Relaxed structures from a DFT study of O on C's site at the Si core of the Frank partial of vacancy type in SiC (P63mc)

They can include metastable forms and reference structures, such as a clean host or a free molecule. Learned potentials proposed many of the starting structures, and made any amorphous part.

The defect in the dipole's cell (C359OSi360), relaxed in r2SCAN:
720
Lattice="15.9459 -19.0004 0.0069 16.0182 19.0004 0.1043 0 0 12.3107" pbc="T T T"
C 14.194 -6.486 0.044
C 19.479 -6.543 0.061
Si 15.979 -5.93 0.058
Si 21.233 -5.863 0.065
C 16.026 -4.059 0.088
C 21.246 -3.992 0.076
C 10.706 -3.708 0.06
Si 17.787 -3.44 0.089
Si 12.545 -3.336 0.091
C 17.864 -1.566 0.118
Si 16.122 -0.937 0.134
Si 21.336 -0.939 0.085
Si 19.462 1.545 0.109
C 8.988 2.865 0.114
C 14.293 3.41 0.147
C 19.512 3.386 0.125
Si 10.732 3.748 0.145
Si 21.277 3.944 0.144
Si 16.03 4.057 0.133
C 10.689 5.607 0.11
Si 7.118 5.748 0.063
C 21.285 5.814 0.111
C 16.012 5.929 0.112
Si 12.457 6.377 0.111
Si 17.773 6.566 0.106
C 7.128 7.657 0.062
C 12.468 8.255 0.092
C 17.77 8.457 0.088
Si 10.66 8.685 0.084
Si 15.993 9.077 0.088
C 10.663 10.567 0.066
C 12.687 -1.511 0.169
Si 10.976 -0.87 0.222
C 16.116 0.928 0.161
Si 14.38 1.551 0.187
C 11.04 0.919 0.281
Si 9.219 1.024 0.39
Si 6.352 0.23 1.222
C 7.996 -3.319 1.406
Si 4.455 -2.307 1.423
C 4.491 -0.358 1.35
Si 0.791 0.324 1.441
C 16.787 -16.752 1.48
C 18.621 -14.199 1.522
C 13.242 -14.032 1.513
Si 15.037 -13.485 1.519
Si 20.408 -13.517 1.547
C 15.046 -11.566 1.544
C 9.734 -11.096 1.526
Si 13.29 -10.818 1.538
C 7.945 -8.39 1.505
Si 11.513 -8.147 1.539
C 6.163 -5.678 1.48
Si 7.968 -5.226 1.464
C 2.627 -2.903 1.453
C 25.306 0.466 1.513
C 6.349 2.286 1.478
Si 2.666 2.878 1.474
C 20.403 -11.586 1.572
Si 18.609 -10.994 1.56
C 18.599 -9.093 1.576
C 13.267 -8.926 1.553
C 23.924 -8.742 1.599
Si 16.83 -8.454 1.573
Si 22.118 -8.301 1.591
C 16.844 -6.563 1.594
C 22.116 -6.431 1.601
C 11.518 -6.264 1.554
Si 18.61 -5.933 1.602
Si 13.337 -5.832 1.585
Si 23.864 -5.701 1.598
C 18.648 -4.054 1.623
C 13.395 -3.982 1.626
C 23.837 -3.878 1.596
Si 15.178 -3.419 1.633
Si 20.398 -3.391 1.617
Si 9.814 -3.012 1.603
Si 25.488 -2.956 1.593
C 29.11 -2.931 1.586
C 20.496 -1.503 1.634
Si 24.222 -1.068 1.584
C 30.899 -0.305 1.565
Si 27.207 0.531 1.555
C 27.382 2.529 1.594
Si 29.197 3.03 1.595
Si 8.037 3.309 1.627
Si 23.913 3.805 1.614
C 8.03 5.22 1.614
C 23.94 5.648 1.616
C 18.648 5.918 1.642
Si 25.765 6.006 1.62
Si 9.777 6.1 1.64
Si 15.126 6.537 1.648
Si 20.425 6.492 1.641
C 9.797 7.985 1.625
Si 7.982 8.378 1.603
C 15.123 8.422 1.629
C 20.421 8.378 1.623
Si 23.996 8.719 1.617
Si 13.329 8.944 1.627
Si 18.659 9.071 1.623
C 13.319 10.844 1.61
C 18.643 10.971 1.608
Si 11.51 11.305 1.604
Si 22.202 11.411 1.605
Si 16.859 11.631 1.606
C 11.495 13.221 1.594
C 16.841 13.554 1.591
Si 13.218 14.092 1.591
Si 18.638 14.172 1.582
Si 14.973 16.757 1.572
C 15.273 -1.554 1.673
Si 13.544 -0.916 1.705
Si 18.722 -0.942 1.656
C 13.564 0.926 1.736
C 18.727 0.923 1.671
Si 16.963 1.563 1.687
C 11.678 3.322 1.695
C 22.125 3.3 1.687
C 16.902 3.436 1.671
Si 13.409 3.991 1.682
Si 18.651 4.044 1.669
C 13.372 5.842 1.653
C 9.946 -1.18 1.79
Si 11.824 1.507 1.794
C 8.761 -0.07 2.039
Si 22.477 1.497 2.017
C 7.28 -0.562 2.607
Si 7.178 -2.512 2.9
Si 3.565 0.305 2.924
C 14.051 -16.688 3.026
Si 15.879 -16.096 3.026
Si 8.847 -7.851 3.044
C 8.831 -5.951 3.021
Si 5.311 -4.95 3.011
C 5.344 -3.005 2.972
C 1.72 -0.325 2.968
Si 24.584 1.291 3.047
C 3.588 2.238 3.004
Si 5.404 2.909 3.027
C 15.919 -14.169 3.054
Si 17.716 -13.554 3.065
Si 12.399 -13.283 3.057
C 17.72 -11.634 3.092
C 12.394 -11.372 3.075
Si 15.945 -10.967 3.087
Si 21.265 -10.882 3.119
Si 10.642 -10.566 3.067
C 15.936 -9.07 3.105
C 21.252 -8.993 3.125
C 10.601 -8.675 3.073
Si 14.178 -8.364 3.099
Si 19.473 -8.431 3.121
Si 24.798 -8.034 3.139
C 14.195 -6.486 3.122
C 19.48 -6.541 3.138
C 24.798 -6.161 3.137
Si 15.98 -5.929 3.136
Si 21.234 -5.857 3.14
Si 10.659 -5.572 3.093
Si 26.52 -5.256 3.138
C 10.706 -3.708 3.138
Si 22.993 -3.306 3.141
C 26.487 -3.323 3.133
Si 28.162 -2.324 3.124
C 23.16 -1.411 3.136
C 28.084 -0.266 3.101
Si 29.971 0.357 3.108
C 24.759 3.131 3.145
Si 26.582 3.352 3.143
C 5.385 4.873 3.079
Si 7.118 5.749 3.141
C 7.128 7.657 3.139
C 10.662 10.568 3.143
C 21.304 10.842 3.146
C 15.975 10.98 3.148
Si 14.175 11.554 3.146
Si 19.539 11.583 3.144
C 14.147 13.495 3.132
C 19.527 13.504 3.125
Si 15.929 14.188 3.127
C 15.903 16.117 3.111
Si 17.727 16.75 3.095
C 16.029 -4.058 3.165
C 21.249 -3.984 3.153
Si 17.792 -3.437 3.168
Si 12.545 -3.336 3.169
C 17.873 -1.563 3.193
C 12.687 -1.511 3.245
Si 16.13 -0.937 3.21
Si 21.364 -0.909 3.202
C 16.134 0.929 3.228
Si 19.56 1.55 3.234
C 8.987 2.866 3.192
C 14.296 3.41 3.223
C 19.502 3.415 3.206
Si 10.732 3.748 3.222
Si 21.266 3.969 3.212
Si 16.034 4.056 3.21
C 26.626 5.271 3.155
C 10.689 5.607 3.187
C 21.286 5.835 3.181
C 16.013 5.928 3.187
Si 23.083 6.326 3.159
Si 12.457 6.377 3.188
Si 17.775 6.564 3.181
C 23.079 8.201 3.156
C 12.468 8.256 3.17
C 17.771 8.457 3.163
Si 10.659 8.686 3.161
Si 21.324 8.95 3.159
Si 15.993 9.077 3.164
Si 10.976 -0.87 3.299
C 21.278 0.906 3.305
Si 14.391 1.55 3.258
C 11.039 0.918 3.357
Si 9.219 1.024 3.467
Si 6.352 0.23 4.3
C 4.491 -0.358 4.428
Si 7.968 -5.226 4.542
C 7.996 -3.319 4.483
C 2.627 -2.903 4.531
Si 4.455 -2.307 4.501
Si 0.791 0.324 4.52
C 16.787 -16.751 4.559
C 18.621 -14.198 4.6
C 13.243 -14.03 4.592
Si 15.039 -13.484 4.599
Si 20.408 -13.517 4.625
C 15.047 -11.565 4.622
C 20.403 -11.586 4.649
C 9.735 -11.094 4.603
Si 18.609 -10.994 4.638
Si 13.291 -10.817 4.619
C 13.267 -8.925 4.633
C 7.945 -8.388 4.584
Si 11.514 -8.146 4.619
C 11.518 -6.264 4.633
C 6.163 -5.677 4.557
C 30.9 -0.305 4.646
C 25.311 0.457 4.585
Si 27.217 0.533 4.633
C 6.349 2.286 4.556
Si 2.666 2.879 4.553
C 18.599 -9.094 4.654
C 23.924 -8.742 4.677
Si 16.829 -8.456 4.651
Si 22.118 -8.301 4.668
C 16.843 -6.566 4.672
C 22.116 -6.431 4.677
Si 18.608 -5.936 4.68
Si 13.337 -5.831 4.663
Si 23.865 -5.705 4.677
C 18.643 -4.063 4.701
C 13.395 -3.982 4.703
C 23.841 -3.886 4.678
Si 15.179 -3.418 4.709
Si 20.393 -3.403 4.703
Si 9.814 -3.012 4.68
Si 25.494 -2.966 4.678
C 29.11 -2.931 4.665
C 15.274 -1.553 4.747
C 20.487 -1.547 4.727
Si 24.233 -1.087 4.661
Si 18.731 -0.936 4.736
C 27.386 2.53 4.675
Si 29.201 3.032 4.676
Si 8.037 3.309 4.705
C 16.898 3.437 4.749
Si 23.902 3.803 4.687
Si 18.646 4.051 4.743
C 8.03 5.22 4.692
C 23.943 5.65 4.69
C 13.372 5.842 4.729
C 18.645 5.926 4.722
Si 25.766 6.009 4.695
Si 9.777 6.1 4.718
Si 15.126 6.537 4.724
Si 20.422 6.499 4.717
C 9.797 7.985 4.702
Si 7.982 8.378 4.681
C 15.124 8.422 4.706
C 20.42 8.383 4.7
Si 23.997 8.722 4.695
Si 13.329 8.944 4.705
Si 18.658 9.072 4.7
C 13.319 10.844 4.687
C 18.642 10.972 4.685
Si 11.51 11.305 4.681
Si 22.202 11.412 4.683
Si 16.859 11.632 4.684
C 11.494 13.221 4.671
C 16.841 13.554 4.668
Si 13.217 14.092 4.669
Si 18.638 14.172 4.66
Si 14.973 16.757 4.65
Si 13.546 -0.915 4.779
C 13.566 0.927 4.806
C 18.696 0.927 4.761
Si 16.959 1.561 4.768
C 11.679 3.322 4.771
C 22.112 3.348 4.752
Si 13.409 3.991 4.758
C 9.946 -1.18 4.868
Si 11.825 1.507 4.867
Si 22.196 1.497 4.895
C 8.761 -0.07 5.116
C 7.28 -0.562 5.685
C 5.344 -3.005 6.049
Si 7.178 -2.512 5.978
C 1.719 -0.325 6.047
Si 3.565 0.305 6.003
C 14.049 -16.689 6.106
Si 15.878 -16.097 6.106
C 15.919 -14.17 6.133
Si 17.716 -13.555 6.144
Si 12.388 -13.294 6.134
Si 10.64 -10.568 6.145
Si 8.846 -7.851 6.123
C 8.831 -5.951 6.099
Si 5.311 -4.95 6.089
Si 24.479 1.272 6.056
C 3.588 2.238 6.082
Si 5.404 2.909 6.105
C 17.72 -11.635 6.171
C 12.388 -11.38 6.152
Si 15.945 -10.968 6.166
Si 21.266 -10.883 6.196
C 15.936 -9.072 6.184
C 21.253 -8.993 6.202
C 10.601 -8.676 6.152
Si 14.178 -8.364 6.178
Si 19.473 -8.434 6.199
Si 24.798 -8.036 6.218
C 14.194 -6.486 6.2
C 19.479 -6.545 6.216
C 24.798 -6.165 6.216
Si 15.979 -5.93 6.214
Si 21.235 -5.865 6.22
Si 10.659 -5.572 6.171
Si 26.52 -5.26 6.218
C 16.026 -4.059 6.243
C 21.25 -4 6.234
C 10.706 -3.708 6.216
Si 17.789 -3.439 6.243
Si 12.545 -3.336 6.246
Si 22.989 -3.313 6.218
C 26.49 -3.33 6.216
Si 28.159 -2.327 6.203
C 23.151 -1.419 6.209
C 28.072 -0.267 6.181
Si 29.965 0.357 6.188
C 24.71 3.097 6.216
Si 26.553 3.327 6.22
C 5.385 4.873 6.156
C 26.609 5.251 6.231
Si 7.118 5.749 6.218
Si 23.081 6.325 6.234
C 7.128 7.657 6.217
C 23.079 8.201 6.233
C 12.469 8.255 6.247
C 17.77 8.46 6.242
Si 10.66 8.685 6.239
Si 21.324 8.95 6.236
Si 15.993 9.078 6.242
C 10.663 10.567 6.221
C 21.304 10.842 6.224
C 15.974 10.98 6.226
Si 14.174 11.555 6.223
Si 19.538 11.583 6.221
C 14.146 13.495 6.21
C 19.527 13.504 6.202
Si 15.928 14.188 6.205
C 15.902 16.117 6.19
Si 17.727 16.75 6.174
C 17.865 -1.566 6.268
C 12.687 -1.51 6.321
Si 16.126 -0.935 6.286
Si 21.352 -0.914 6.274
C 16.115 0.929 6.304
Si 19.525 1.547 6.316
Si 14.382 1.551 6.334
C 8.988 2.866 6.269
C 14.291 3.41 6.3
C 19.494 3.418 6.283
Si 10.732 3.747 6.299
Si 21.257 3.979 6.284
Si 16.03 4.057 6.285
C 10.689 5.606 6.264
C 21.281 5.842 6.258
C 16.011 5.929 6.265
Si 12.458 6.377 6.265
Si 17.773 6.569 6.258
Si 10.976 -0.87 6.376
C 11.04 0.919 6.432
C 21.249 0.911 6.379
Si 9.219 1.024 6.544
Si 6.353 0.23 7.378
C 4.492 -0.358 7.506
C 16.785 -16.753 7.638
C 6.163 -5.678 7.636
Si 7.968 -5.226 7.62
C 7.996 -3.319 7.561
C 2.627 -2.903 7.609
Si 4.455 -2.307 7.578
Si 0.788 0.324 7.599
C 25.248 0.47 7.649
C 6.349 2.286 7.634
Si 2.665 2.878 7.631
C 18.62 -14.199 7.678
C 13.236 -14.036 7.669
Si 15.034 -13.488 7.676
Si 20.408 -13.517 7.703
C 15.044 -11.568 7.7
C 20.403 -11.586 7.727
C 9.732 -11.1 7.68
Si 18.609 -10.995 7.716
Si 13.287 -10.822 7.696
C 18.598 -9.095 7.732
C 13.266 -8.929 7.71
Si 16.829 -8.457 7.729
C 7.945 -8.39 7.662
Si 22.118 -8.304 7.747
Si 11.513 -8.148 7.697
C 11.517 -6.265 7.711
Si 13.336 -5.832 7.741
C 29.107 -2.931 7.744
Si 24.217 -1.09 7.733
C 30.893 -0.306 7.725
Si 27.178 0.532 7.708
C 16.841 13.554 7.746
Si 13.216 14.092 7.748
Si 18.638 14.172 7.738
Si 14.97 16.756 7.729
C 23.925 -8.744 7.755
C 16.841 -6.567 7.75
C 22.116 -6.436 7.758
Si 18.607 -5.939 7.757
Si 23.864 -5.707 7.756
C 18.64 -4.066 7.778
C 13.394 -3.982 7.781
C 23.839 -3.889 7.758
Si 15.177 -3.419 7.786
Si 20.39 -3.409 7.776
Si 9.814 -3.011 7.758
Si 25.49 -2.966 7.756
C 15.27 -1.554 7.824
C 20.475 -1.552 7.801
Si 18.718 -0.939 7.808
C 18.661 0.923 7.838
Si 16.936 1.562 7.841
C 27.37 2.521 7.751
Si 29.189 3.026 7.753
Si 8.037 3.309 7.783
C 11.677 3.322 7.849
C 16.89 3.438 7.826
C 22.091 3.351 7.83
Si 23.883 3.789 7.765
Si 13.408 3.991 7.836
Si 18.637 4.054 7.815
C 8.03 5.22 7.769
C 23.935 5.64 7.766
C 13.372 5.842 7.808
C 18.642 5.928 7.8
Si 25.757 6 7.773
Si 9.777 6.099 7.795
Si 15.126 6.537 7.802
Si 20.419 6.499 7.794
C 9.798 7.984 7.78
Si 7.983 8.377 7.758
C 15.124 8.422 7.785
C 20.419 8.383 7.779
Si 23.995 8.719 7.773
Si 13.33 8.944 7.783
Si 18.658 9.072 7.779
C 13.319 10.843 7.765
C 18.642 10.972 7.763
Si 11.51 11.304 7.76
Si 22.202 11.411 7.761
Si 16.858 11.632 7.762
C 11.494 13.22 7.751
C 9.947 -1.179 7.945
Si 13.543 -0.915 7.857
C 13.56 0.927 7.885
Si 11.822 1.508 7.946
Si 22.149 1.498 7.954
C 8.762 -0.069 8.194
C 7.281 -0.561 8.762
C 5.344 -3.005 9.127
Si 7.178 -2.512 9.055
C 1.719 -0.326 9.124
Si 3.565 0.305 9.08
C 14.042 -16.691 9.183
Si 15.874 -16.098 9.183
C 15.916 -14.172 9.21
Si 17.714 -13.556 9.221
Si 12.383 -13.299 9.212
C 17.719 -11.635 9.248
C 12.384 -11.384 9.231
Si 15.943 -10.969 9.244
Si 10.636 -10.573 9.223
C 10.6 -8.68 9.23
Si 8.846 -7.853 9.2
C 8.831 -5.952 9.177
Si 10.658 -5.572 9.249
Si 5.311 -4.95 9.167
Si 24.438 1.27 9.172
C 3.588 2.237 9.16
Si 5.405 2.908 9.182
C 5.385 4.873 9.234
Si 21.265 -10.883 9.274
C 15.935 -9.073 9.261
C 21.252 -8.994 9.281
Si 14.177 -8.366 9.255
Si 19.473 -8.434 9.276
Si 24.798 -8.036 9.297
C 14.193 -6.488 9.277
C 19.479 -6.546 9.294
C 24.798 -6.165 9.296
Si 15.978 -5.931 9.291
Si 21.233 -5.866 9.297
Si 26.518 -5.259 9.297
C 16.024 -4.06 9.321
C 21.247 -3.998 9.312
C 10.706 -3.708 9.293
Si 17.786 -3.442 9.319
Si 12.545 -3.336 9.324
Si 22.985 -3.312 9.294
C 26.484 -3.329 9.295
Si 28.152 -2.326 9.281
C 17.859 -1.569 9.344
C 23.138 -1.416 9.285
Si 21.338 -0.917 9.333
C 28.046 -0.268 9.26
Si 29.953 0.357 9.265
C 8.988 2.866 9.347
C 24.7 3.095 9.291
Si 26.542 3.319 9.296
C 26.603 5.245 9.309
C 10.689 5.606 9.342
Si 7.118 5.748 9.296
C 21.277 5.837 9.339
C 16.011 5.929 9.345
Si 23.077 6.318 9.311
Si 12.458 6.377 9.343
Si 17.773 6.566 9.338
C 7.128 7.656 9.295
C 23.077 8.195 9.311
C 12.469 8.255 9.325
C 17.77 8.458 9.322
Si 10.66 8.685 9.317
Si 21.323 8.947 9.315
Si 15.993 9.077 9.321
C 10.663 10.567 9.299
C 21.303 10.839 9.303
C 15.975 10.98 9.304
Si 14.175 11.554 9.301
Si 19.539 11.582 9.299
C 14.147 13.495 9.288
C 19.528 13.503 9.28
Si 15.928 14.188 9.283
C 15.903 16.116 9.267
Si 17.727 16.75 9.251
C 12.687 -1.51 9.4
Si 16.12 -0.937 9.363
C 16.105 0.928 9.384
C 21.19 0.905 9.427
Si 19.49 1.548 9.375
Si 14.374 1.551 9.414
C 14.29 3.411 9.38
C 19.48 3.416 9.356
Si 10.732 3.748 9.378
Si 21.241 3.975 9.359
Si 16.029 4.058 9.364
Si 10.976 -0.869 9.454
C 11.04 0.919 9.512
Si 9.219 1.024 9.623
Si 6.353 0.23 10.455
C 7.996 -3.32 10.639
C 4.492 -0.358 10.583
C 16.785 -16.753 10.714
C 13.235 -14.038 10.746
C 7.944 -8.392 10.739
C 6.163 -5.678 10.713
Si 7.968 -5.226 10.697
C 2.627 -2.904 10.686
Si 4.455 -2.307 10.656
Si 0.788 0.323 10.674
C 6.349 2.286 10.711
Si 2.665 2.878 10.708
C 18.62 -14.199 10.755
Si 15.033 -13.488 10.754
Si 20.408 -13.517 10.78
C 15.043 -11.569 10.778
C 20.403 -11.586 10.805
C 9.728 -11.106 10.759
Si 18.609 -10.995 10.793
Si 13.286 -10.823 10.773
C 18.598 -9.094 10.81
C 13.266 -8.93 10.788
C 23.924 -8.744 10.833
Si 16.829 -8.456 10.806
Si 22.118 -8.303 10.825
Si 11.513 -8.148 10.773
C 16.842 -6.566 10.827
C 22.115 -6.433 10.836
C 11.518 -6.265 10.788
Si 18.606 -5.938 10.834
Si 13.336 -5.832 10.818
Si 23.863 -5.705 10.834
C 23.836 -3.883 10.835
Si 9.814 -3.011 10.836
Si 25.486 -2.96 10.835
C 29.108 -2.931 10.82
Si 24.208 -1.08 10.806
C 30.894 -0.306 10.798
C 25.231 0.479 10.764
Si 27.165 0.531 10.801
C 27.366 2.518 10.828
Si 29.186 3.024 10.831
Si 23.88 3.776 10.845
C 8.03 5.22 10.847
C 23.927 5.628 10.846
Si 7.982 8.377 10.836
C 13.319 10.843 10.843
C 18.643 10.97 10.841
Si 11.51 11.304 10.837
Si 22.202 11.41 10.839
Si 16.859 11.631 10.84
C 11.494 13.219 10.828
C 16.841 13.553 10.824
Si 13.217 14.092 10.824
Si 18.638 14.171 10.815
Si 14.97 16.756 10.805
C 18.639 -4.063 10.855
C 13.394 -3.982 10.859
Si 15.177 -3.419 10.865
Si 20.387 -3.41 10.851
C 15.271 -1.554 10.905
C 20.471 -1.543 10.876
Si 13.543 -0.915 10.937
Si 18.704 -0.948 10.882
C 18.648 0.918 10.91
Si 22.201 1.47 10.892
Si 16.922 1.562 10.919
Si 8.037 3.309 10.861
C 11.677 3.322 10.928
C 22.079 3.313 10.905
C 16.893 3.437 10.907
Si 13.408 3.991 10.915
Si 18.643 4.049 10.892
C 13.372 5.842 10.886
C 18.645 5.921 10.883
Si 25.752 5.992 10.851
Si 9.777 6.1 10.873
Si 15.126 6.537 10.881
Si 20.423 6.49 10.878
C 9.798 7.984 10.858
C 15.124 8.422 10.863
C 20.421 8.376 10.859
Si 23.994 8.716 10.85
Si 13.329 8.944 10.861
Si 18.659 9.07 10.858
C 9.947 -1.179 11.023
C 13.562 0.927 10.968
Si 11.822 1.507 11.026
C 8.762 -0.069 11.272
C 7.281 -0.561 11.84
Si 7.178 -2.512 12.133
Si 5.311 -4.95 12.244
C 5.344 -3.005 12.205
C 1.719 -0.325 12.2
Si 3.565 0.305 12.157
C 3.588 2.237 12.237
C 14.047 -16.69 12.258
Si 15.876 -16.097 12.259
C 15.918 -14.171 12.287
Si 17.715 -13.555 12.298
Si 12.383 -13.3 12.289
C 17.719 -11.635 12.325
C 12.384 -11.384 12.308
Si 15.944 -10.968 12.32
Si 10.637 -10.571 12.298
C 15.936 -9.071 12.339
C 10.6 -8.679 12.306
Si 14.178 -8.365 12.332
Si 8.846 -7.852 12.277
C 8.831 -5.952 12.254
Si 10.659 -5.572 12.326
C 28.072 -0.268 12.334
Si 29.963 0.356 12.34
O 21.063 0.829 12.261
Si 24.392 1.255 12.312
Si 5.404 2.909 12.26
C 5.385 4.873 12.311
C 15.903 16.117 12.344
Si 17.727 16.75 12.328
Si 21.265 -10.883 12.352
C 21.252 -8.993 12.359
Si 19.473 -8.433 12.354
Si 24.798 -8.035 12.374
C 24.798 -6.163 12.372
Si 26.52 -5.257 12.372
Si 22.982 -3.307 12.369
C 26.488 -3.327 12.368
Si 28.159 -2.325 12.357
C 23.126 -1.386 12.361
C 24.694 3.082 12.372
Si 26.54 3.312 12.372
C 26.601 5.241 12.388
Si 23.08 6.317 12.391
C 23.076 8.194 12.389
Si 21.324 8.948 12.393
C 21.304 10.84 12.38
C 15.975 10.98 12.382
Si 14.175 11.554 12.379
Si 19.539 11.582 12.377
C 14.147 13.495 12.365
C 19.528 13.503 12.358
Si 15.929 14.188 12.36
